Calculated properties

## the gas-phase dissociative electron attachment e⁻ + BMeBr → BMe + Br⁻
ωB97M-V//ωB97X-D3(BJ) results
remark: not checked against measurements
E_th (thermochemical, 0 K): -0.11 eV

## 4H-silicon carbide, aluminum atom occupying a carbon lattice site, 4H polytype, C(h) site, q = -1, no phonon-carrier scattering, defect concentration 1×10²⁰ cm⁻³, directionally averaged
HSE06 (partly with r²SCAN force constants) + T-matrix and Boltzmann transport results
remark: the same calculation in r2SCAN missed its lab check on dopants that give free carriers; from a small supercell, whose images affect the defect strongly
lattice thermal conductivity at room temperature with defect scattering from the mass difference only: 408 W m⁻¹ K⁻¹

## gas-phase dissociation TaCl(OEt) → Ta(OEt) + Cl
B2GP-PLYP-D3(BJ)//ωB97X-D3(BJ) results
remark: not checked against measurements; a ground state's spin is unsure; spin-contaminated
bond dissociation energy at 0 K: 5.48 eV

## gas-phase ion-pair formation e⁻ + WMe5 → WMe4⁺ + CH3⁻ + e⁻
ωB97M-V//ωB97X-D3(BJ) results
remark: not checked against measurements
E_th (thermochemical, 0 K): 8.24 eV